Simulation summary

amorphous ternary oxide containing indium and gallium in a mole ratio of 2 to 1, O atom (bonded to 2 In and 1 Ga; to 3 In and 1 Ga without the defect; 2.79 Å from the defect) at an O vacancy (charge +2; the missing O was bonded to 4 In; nearest metals In at 2.3 Å, In at 2.3 Å, In at 2.5 Å, In at 2.7 Å and Ga at 3.8 Å)
functional: r2SCAN
remark: not checked against measurements; a learned potential made the glass; without the cell's charged background, about 0.2 eV higher per unit of positive charge; with the core hole its sign may differ
O 1s binding energy shift without final-state effects, relative to the O average in the defect-free film: 0.26 eV
initial-state O 1s core-level shift (CLS) from the same atom's binding energy in the pristine structure: 0.09 eV

initially bare TiN(100), then modified (added O: 8.4 per nm²), recoil ejection of O from the surface, kick along the outward normal to the O atom, which has 2 O-Ti bonds to the surface and is outermost, 0.71 nm² cell at 0 K, one trajectory after a recoil of 11.04 eV
functional: r2SCAN molecular dynamics
sphere-integrated magnetic moment on the O after 4.76 fs: 0.00 μ_B
sphere-integrated magnetic moment on the O after 10.06 fs: 0.00 μ_B
sphere-integrated magnetic moment on the O after 15.3 fs: 0.83 μ_B
sphere-integrated magnetic moment on the O after 22.61 fs: 0.95 μ_B
sphere-integrated magnetic moment on the O after 31.05 fs: 1.12 μ_B
sphere-integrated magnetic moment on the O after 40.64 fs: 1.20 μ_B

w-aluminum nitride, Ga-vacancy pair (Ga(Al)–V(Al)), charge -1, spin 1, about C1 symmetry, nucleus: Al with 4 N at 1.87 to 1.89 Å, 1.87 Å from the atom with the most spin
functional: DD-PBE0 on HSE06 geometries
²⁷Al CQ: 3.09 MHz
site spin magnetisation (Voronoi-cell integration): 0.001 electrons

hexagonal gallium nitride, Cd-S pair (Cd(Ga)–S(N)), most stable geometry for each charge state
functional: HSEsol
remark: not checked against measurements
lowest principal elastic dipole moment at charge 0 (positive sign: defect expands the lattice): 22.4 eV
P2 (q = 0), elastic dipole tensor eigenvalue with P1 ≤ P2 ≤ P3 (positive for expansion): 26.2 eV
highest principal component of the elastic dipole tensor, P_max (charge state 0, positive for expansion of the host): 26.5 eV

a parallel bilayer of CdI2-type ZnCl2 on HfS2 in AbC CaB stacking, sites lettered from the bottom, anions in capitals, strained to a common lattice
functional: rev-vdW-DF2
remark: not checked against measurements
E − E(AbC AbC): 58.18 meV per unit cell
vertical distance between the nearest atomic planes of adjacent layers: 3.564 Å
Δφ (electrostatic potential in vacuum, above minus below): 102.4 mV

oxygen vacancy in amorphous mixed Ga–Zn oxide, metal ratio Ga:Zn = 5:1
functional: HSE06 (relaxed in HSE06)
remark: a learned potential made the glass; not checked against measurements; the RPA puts such levels lower in energy
σ[ε(+2/0)] over samples, each charge at its lowest-energy site: 0.12 eV

bond scission of adsorbed SiF3CH3 that gives SiF2CH3* and F* on platinum (111)
functional: rev-vdW-DF2
remark: not checked against measurements
energy change of the surface reaction, each species adsorbed on its own: 1.12 eV

α-cristobalite SiO2(101) with 4.9 single silanols per nm², band of the antisymmetric O-H stretch of hydrogen-bonded OH2 bonded to La (one mode per cell) at the reacting site before the step La-O-H* + HfCl4 → La-O-HfCl3* + HCl (earlier: LaCp3 binds at O-H and loses Cp as CpH, then H2O replaces the grafted group's Cp with OH, releasing CpH (twice)), 1.6 nm² cell
functional: r2SCAN+rVV10
remark: not checked against measurements; other bonds also changed, which the equation doesn't show
infrared intensity I⊥ (per cell, field perpendicular to the surface plane): 4.8 km/mol

a-In–Ga–Zn–O with cation ratio In:Ga:Zn = 3:1:2, O atom (bonded to 3 In and 1 Zn; 3.96 Å from the defect) at interstitial H (charge +1; as a hydroxyl; nearest metals Zn at 2.4 Å, In at 2.5 Å, Zn at 2.7 Å, In at 2.8 Å and Ga at 2.8 Å)
functional: r2SCAN
remark: such values missed their lab check; a learned potential made the glass
¹⁷O quadrupolar coupling constant C_Q: 2.11 MHz
electric field gradient asymmetry parameter: 0.12

a-In–Ga–Zn–O with cation ratio In:Ga:Zn = 5:1:3, O atom (bonded to 3 In and 1 Zn at 2.04 to 2.26 Å), sample 5, generated by quenching, no defect introduced
functional: LAK on r2SCAN geometries
remark: such values missed their lab check; a learned potential made the glass
¹⁷O quadrupolar coupling constant C_Q: 1.44 MHz

interstitial Ni in amorphous LaAlO3, EF − E_VBM = Eg/2
functional: r2SCAN
remark: not checked against measurements; a learned potential made the glass
most stable charge state: 2 e

reactant complex of the gas-phase oxygen transfer NbHCp2 + N2O → NbH(O)Cp2 + N2, triplet spin state
functional: ωB97M-V//ωB97X-D3(BJ)
remark: not checked against measurements
298 K enthalpy referenced to the isolated reactants: -39.0 kJ/mol

the reaction cyclo[C(O)CCH2CHCHCCHCH]* → cyclo[C(O)CCHCHCHCCHCH]* + H* on Rh(100)
functional: rev-vdW-DF2
remark: not checked against measurements
energy change of the surface reaction, each species adsorbed on its own: -0.05 eV

TiAlN2 (I41/amd, tetragonal), Al-site Cd (Cd(Al)), chemically ordered alloy
functional: r2SCAN
remark: not checked against measurements
dissolution energy of Cd with elemental bulk Cd and Al as reference states: 4.69 eV

hydroxylated (111) surface of bixbyite Y2O3 with a bridging OH density of 3.1 nm⁻², loss peak (mostly the O-H stretch of OH bonded to three Y) in the infrared difference spectrum (after less before, reacting groups only, field normal to the surface, 20 cm-1 line width) of the step O-H* + SiMe3(NMe2) → O-SiMe3* + HNMe2, 1.9 nm² per periodic cell
functional: r2SCAN+rVV10
remark: such values missed their lab check in r2SCAN+rVV10; the product may have lower forms
ν̃_harm: 3807 cm^-1

the gas-phase ligand exchange Hf(CH3O)4 + SiH2Cl2 → Hf(CH3O)3Cl + SiH2ClOCH3
functional: r2SCAN-D4//ωB97X-D3(BJ)
remark: not checked against measurements
298 K reaction enthalpy: -53.2 kJ/mol

monoclinic (P21/c) Hf0.5Zr0.5O2 with Zn on 3.12% of the cation sites and compensating vacancies on 1.56% of the O sites, clamped to the polar phase's (001) plane at +2% biaxial strain, in its own lowest orientation, one quasi-random Zr16Hf15ZnO63 cell
functional: r2SCAN+rVV10
remark: not checked against measurements
energy difference from the polar Pca2_1 film, E − E_film(Pca2_1): -69.3 meV per formula unit

Pt2Al3 (P-3m1), N at a vacancy of Pt near Pt on Al's site, replacing one 2d Al atom
functional: LAK + defect scattering theory
remark: not checked against measurements
Δρ0,avg/c in the dilute limit: 54.9 μΩ cm per at.%

4H-silicon carbide, Sc-F pair (Sc(Si)–F(i)), 4H polytype, charge -1, spin 1/2, on the quasi-cubic site of Si, about C1 symmetry, nucleus: Sc with 1 F at 2.11 Å and 4 C at 2.11 to 2.26 Å, part of the defect, 2.26 Å from the atom with the most spin
functional: PBEsol on HSE06 geometries
remark: transition-metal guests' couplings missed their lab check; this charge is never the stable one
a_iso(⁴⁵Sc): 2.36 MHz
anisotropic hyperfine constant b of ⁴⁵Sc (A∥ = a + 2b): 26.1 MHz

a-In–Ga–Zn–O with cation ratio In:Ga:Zn = 3:1:1, O atom (bonded to 1 In and 1 Ga; 2.41 Å from the defect) at interstitial H (charge +1; as a hydroxyl; nearest metals In at 2.5 Å, Ga at 2.6 Å, In at 2.7 Å, In at 2.7 Å and In at 2.7 Å)
functional: LAK on r2SCAN geometries
remark: such values missed their lab check; a learned potential made the glass
¹⁷O quadrupolar coupling constant C_Q: 4.36 MHz

zinc-blende boron nitride, S-vacancy pair (S(N)–V(B)), charge -1, spin 1/2, about C3v symmetry, nucleus: B with 4 N at 1.55 to 1.57 Å, 6.09 Å from the atom with the most spin, mean of 3 alike
functional: r2SCAN on HSE06 geometries
remark: in a test radical the isotropic part was over 25% off the all-electron value
isotropic component of the boron-11 hyperfine interaction: 1.34 MHz
b(¹¹B) (A∥ = a + 2b): 0.37 MHz

hydroxylated monoclinic HfO2(-111) with terminal and bridging OH densities of 2.3 and 2.3 nm⁻² respectively, band of the Hf-O stretch of O bonded to three Hf and Si (one mode per cell) at the reacting site after the step O-H* + Si(nPr)Cl3 → O-Si(nPr)Cl2* + HCl, 1.3 nm² per periodic cell
functional: rev-vdW-DF2
remark: such values missed their lab check in r2SCAN+rVV10; the product may have lower forms; less sure, as it couples to atoms that were held
ν̃_harm: 437 cm^-1

amorphous Al2O3 on amorphous InGaZnO4, O atom (bonded to 1 Ga at 1.99 Å, 2 Zn at 2.03 to 2.04 Å and 1 Sn at 2.17 Å; bonded to the added Sn; 2.4 Å into the amorphous InGaZnO4 from the interface) at Sn on Ga's site with added H (charge +2; 2.0 Å into the amorphous InGaZnO4 from the interface) in a stack
functional: HSE06 ΔSCF
remark: atoms' shifts narrowly missed their lab check; one small model of the interface; includes a wider rearrangement of the stack
defect-induced shift in the O 1s binding energy of the same atom: 0.78 eV

sapphire (alumina), Zr-H pair (Zr(Al)–H(i)), charge -1, spin 1/2, about C1 symmetry, nucleus: Al with 6 O at 1.85 to 2.01 Å, 3.44 Å from the atom with the most spin
functional: PBEsol on HSE06 geometries
²⁷Al CQ: -5.43 MHz
site spin magnetisation (Voronoi-cell integration): 0.004 electrons